Calculated properties

[DFT-r2SCAN] CuLa2RhZn4 [Amm2]: PDOS(E_F) of lanthanum 5d orbitals per eV per atom of La = 0.72, PDOS(E_F) of lanthanum 4f orbitals per eV per atom of La = 0.10, PDOS(E_F) of rhodium 4d orbitals per eV per atom of Rh = 0.32, PDOS(E_F) of copper 3d orbitals per eV per atom of Cu = 0.055, PDOS(E_F) of zinc 3d orbitals per eV per atom of Zn = 0.009
[DFT-r2SCAN] Mo3Nb4V2 [P-3m1]: PDOS(E_F) of niobium 4d orbitals per eV per atom of Nb = 0.69, PDOS(E_F) of vanadium 3d orbitals per eV per atom of V = 1.24, PDOS(E_F) of molybdenum 4d orbitals per eV per atom of Mo = 0.52
[DFT-r2SCAN] Pd5Sb2Se2 [C2/m]: PDOS(E_F) of palladium 4d orbitals per eV per atom of Pd = 0.31, PDOS(E_F) of antimony 5s orbitals per eV per atom of Sb = 0.079, PDOS(E_F) of antimony 5p orbitals per eV per atom of Sb = 0.46, PDOS(E_F) of selenium 4p orbitals per eV per atom of Se = 0.43
[DFT-r2SCAN] Ca5Ga4Mg [P4/mmm]: PDOS(E_F) of calcium 3d orbitals per eV per atom of Ca = 0.37, PDOS(E_F) of gallium 4s orbitals per eV per atom of Ga = 0.040, PDOS(E_F) of gallium 4p orbitals per eV per atom of Ga = 0.51
[DFT-r2SCAN] HfTiW4 [F-43m]: PDOS(E_F) of hafnium 5d orbitals per eV per atom of Hf = 0.22, PDOS(E_F) of titanium 3d orbitals per eV per atom of Ti = 0.35, PDOS(E_F) of tungsten 5d orbitals per eV per atom of W = 0.33
[DFT-r2SCAN] Nb2Mn3Co [R-3m]: PDOS(E_F) of niobium 4d orbitals per eV per atom of Nb = 1.12, PDOS(E_F) of manganese 3d orbitals per eV per atom of Mn = 0.77, PDOS(E_F) of cobalt 3d orbitals per eV per atom of Co = 0.66
[DFT-r2SCAN] Cu4Ag3 [C2/m]: PDOS(E_F) of copper 3d orbitals per eV per atom of Cu = 0.088, PDOS(E_F) of silver 4d orbitals per eV per atom of Ag = 0.043
[DFT-r2SCAN] Cu3Ga4Sr2Zn [P-4m2]: PDOS(E_F) of strontium 4d orbitals per eV per atom of Sr = 0.54, PDOS(E_F) of copper 3d orbitals per eV per atom of Cu = 0.12, PDOS(E_F) of zinc 3d orbitals per eV per atom of Zn = 0.017, PDOS(E_F) of gallium 4s orbitals per eV per atom of Ga = 0.043, PDOS(E_F) of gallium 4p orbitals per eV per atom of Ga = 0.60
[DFT-r2SCAN] Ag3ZnIn [P-1]: PDOS(E_F) of silver 4d orbitals per eV per atom of Ag = 0.036, PDOS(E_F) of zinc 3d orbitals per eV per atom of Zn = 0.004, PDOS(E_F) of indium 5s orbitals per eV per atom of In = 0.095, PDOS(E_F) of indium 5p orbitals per eV per atom of In = 0.37
[DFT-r2SCAN] Ba2Ga3Pd4Si [P-4m2]: PDOS(E_F) of barium 5d orbitals per eV per atom of Ba = 0.53, PDOS(E_F) of palladium 4d orbitals per eV per atom of Pd = 0.25, PDOS(E_F) of gallium 4s orbitals per eV per atom of Ga = 0.073, PDOS(E_F) of gallium 4p orbitals per eV per atom of Ga = 0.61, PDOS(E_F) of silicon 3p orbitals per eV per atom of Si = 0.76
[DFT-r2SCAN] Fe2PtGa [P4/mmm]: PDOS(E_F) of iron 3d orbitals per eV per atom of Fe = 0.68, PDOS(E_F) of platinum 5d orbitals per eV per atom of Pt = 0.31, PDOS(E_F) of gallium 4s orbitals per eV per atom of Ga = 0.031, PDOS(E_F) of gallium 4p orbitals per eV per atom of Ga = 0.29
[DFT-r2SCAN] Au2Bi [Fd-3m]: PDOS(E_F) of gold 5d orbitals per eV per atom of Au = 0.037, PDOS(E_F) of bismuth 6s orbitals per eV per atom of Bi = 0.017, PDOS(E_F) of bismuth 6p orbitals per eV per atom of Bi = 0.37